Calculated properties

Crystal	Symmetry	Functional	Result
monoclinic CsRbCu₂Se₂	P2₁/m	r²SCAN+rVV10	electric field gradient (EFG) Vzz at cesium nuclei 6.44 ×10²¹ V/m²; asymmetry parameter η of the Cs EFG tensor 0.65; magnitude of the Cs quadrupole coupling constant 0.534 MHz; highest nuclear quadrupole resonance frequency of cesium 0.109 MHz; electric field gradient (EFG) Vzz at rubidium nuclei 3.11 ×10²¹ V/m²; asymmetry parameter η of the Rb EFG tensor 0.07
tetragonal V₄CoRh₄	I4/mmm	DFT (r2SCAN)	electric field gradient (EFG) Vzz at vanadium nuclei -0.70 ×10²¹ V/m²; asymmetry parameter η of the V EFG tensor 0.08; magnitude of the V quadrupole coupling constant 0.877 MHz; highest nuclear quadrupole resonance frequency of vanadium 0.188 MHz; electric field gradient (EFG) Vzz at cobalt nuclei -3.65 ×10²¹ V/m²; asymmetry parameter η of the Co EFG tensor 0.00
tetragonal BaZnIn₃	I4mm	DFT (r2SCAN)	electric field gradient (EFG) Vzz at barium nuclei 3.75 ×10²¹ V/m²; asymmetry parameter η of the Ba EFG tensor 0.00; magnitude of the Ba quadrupole coupling constant 21.4 MHz; highest nuclear quadrupole resonance frequency of barium 10.7 MHz; electric field gradient (EFG) Vzz at zinc nuclei -1.19 ×10²¹ V/m²; asymmetry parameter η of the Zn EFG tensor 0.00
cubic ScCo₅	F4̄3m	DFT (r2SCAN)	electric field gradient (EFG) Vzz at scandium nuclei 0.00 ×10²¹ V/m²
hexagonal Ba₂AgZnSn₂	P6̄m2	DFT (r2SCAN)	electric field gradient (EFG) Vzz at barium nuclei -3.09 ×10²¹ V/m²; asymmetry parameter η of the Ba EFG tensor 0.00; magnitude of the Ba quadrupole coupling constant 17.6 MHz; highest nuclear quadrupole resonance frequency of barium 8.81 MHz; electric field gradient (EFG) Vzz at silver nuclei 10.9 ×10²¹ V/m²; asymmetry parameter η of the Ag EFG tensor 0.00
tetragonal RbPaSe₂S	P4/mmm	r²SCAN+rVV10	electric field gradient (EFG) Vzz at selenium nuclei -1.89 ×10²¹ V/m²; asymmetry parameter η of the Se EFG tensor 0.53; electric field gradient (EFG) Vzz at sulfur nuclei -1.35 ×10²¹ V/m²; asymmetry parameter η of the S EFG tensor 0.00; magnitude of the S quadrupole coupling constant 2.27 MHz; highest nuclear quadrupole resonance frequency of sulfur 1.14 MHz
Y3RuIn3Ge2	P-62m	DFT (r2SCAN)	electric field gradient (EFG) Vzz at indium nuclei -18.9 ×10²¹ V/m²; asymmetry parameter η of the In EFG tensor 0.32; magnitude of the In quadrupole coupling constant 353 MHz; highest nuclear quadrupole resonance frequency of indium 58.4 MHz; electric field gradient (EFG) Vzz at germanium nuclei -7.76 ×10²¹ V/m²; asymmetry parameter η of the Ge EFG tensor 0.00
monoclinic MgMnCrS₄	C2/c	DFT (r2SCAN)	electric field gradient (EFG) Vzz at magnesium nuclei 0.28 ×10²¹ V/m²; asymmetry parameter η of the Mg EFG tensor 0.66; magnitude of the Mg quadrupole coupling constant 1.34 MHz; highest nuclear quadrupole resonance frequency of magnesium 0.375 MHz; electric field gradient (EFG) Vzz at manganese nuclei -1.52 ×10²¹ V/m²; asymmetry parameter η of the Mn EFG tensor 0.32
cubic La₆Mg₂₃Ru	Fm3̄m	DFT (r2SCAN)	electric field gradient (EFG) Vzz at lanthanum nuclei 6.49 ×10²¹ V/m²; asymmetry parameter η of the La EFG tensor 0.00; magnitude of the La quadrupole coupling constant 32.3 MHz; highest nuclear quadrupole resonance frequency of lanthanum 6.93 MHz; electric field gradient (EFG) Vzz at ruthenium nuclei 0.00 ×10²¹ V/m²
InPS4	C2221	r²SCAN+rVV10	electric field gradient (EFG) Vzz at indium nuclei -11.5 ×10²¹ V/m²; asymmetry parameter η of the In EFG tensor 0.49; magnitude of the In quadrupole coupling constant 214 MHz; highest nuclear quadrupole resonance frequency of indium 34.9 MHz; electric field gradient (EFG) Vzz at phosphorus nuclei -0.50 ×10²¹ V/m²; asymmetry parameter η of the P EFG tensor 0.50
tetragonal Ni₅Zn₂Sn	I4/mmm	DFT (r2SCAN)	electric field gradient (EFG) Vzz at zinc nuclei -0.71 ×10²¹ V/m²; asymmetry parameter η of the Zn EFG tensor 0.00; magnitude of the Zn quadrupole coupling constant 2.11 MHz; highest nuclear quadrupole resonance frequency of zinc 0.632 MHz; electric field gradient (EFG) Vzz at tin nuclei -0.34 ×10²¹ V/m²; asymmetry parameter η of the Sn EFG tensor 0.00
monoclinic Sr₂CeBiO₆	P2₁/c	DFT (r2SCAN)	electric field gradient (EFG) Vzz at strontium nuclei -5.51 ×10²¹ V/m²; asymmetry parameter η of the Sr EFG tensor 0.32; magnitude of the Sr quadrupole coupling constant 40.6 MHz; highest nuclear quadrupole resonance frequency of strontium 6.72 MHz; electric field gradient (EFG) Vzz at bismuth nuclei 4.31 ×10²¹ V/m²; asymmetry parameter η of the Bi EFG tensor 0.81
monoclinic C₅H₅Br₃GaN	P2₁/c	r²SCAN+rVV10	electric field gradient (EFG) Vzz at nitrogen nuclei -3.48 ×10²¹ V/m²; asymmetry parameter η of the N EFG tensor 0.35; magnitude of the N quadrupole coupling constant 1.72 MHz; highest nuclear quadrupole resonance frequency of nitrogen 1.44 MHz; electric field gradient (EFG) Vzz at gallium nuclei 0.73 ×10²¹ V/m²; asymmetry parameter η of the Ga EFG tensor 0.34
monoclinic BaUO₂(PO₄)F	P2₁/c	DFT (r2SCAN)	electric field gradient (EFG) Vzz at phosphorus nuclei -2.10 ×10²¹ V/m²; asymmetry parameter η of the P EFG tensor 0.12; electric field gradient (EFG) Vzz at fluorine nuclei 5.57 ×10²¹ V/m²; asymmetry parameter η of the F EFG tensor 0.68
monoclinic Li₄MnSiO₆	C2	r²SCAN+U	electric field gradient (EFG) Vzz at manganese nuclei 1.30 ×10²¹ V/m²; asymmetry parameter η of the Mn EFG tensor 0.01; magnitude of the Mn quadrupole coupling constant 10.4 MHz; highest nuclear quadrupole resonance frequency of manganese 3.12 MHz; electric field gradient (EFG) Vzz at silicon nuclei -0.34 ×10²¹ V/m²; asymmetry parameter η of the Si EFG tensor 0.52
SrSn	Cmcm	DFT (r2SCAN)	electric field gradient (EFG) Vzz at strontium nuclei -1.69 ×10²¹ V/m²; asymmetry parameter η of the Sr EFG tensor 0.22; magnitude of the Sr quadrupole coupling constant 12.4 MHz; highest nuclear quadrupole resonance frequency of strontium 2.06 MHz; electric field gradient (EFG) Vzz at tin nuclei -19.4 ×10²¹ V/m²; asymmetry parameter η of the Sn EFG tensor 0.53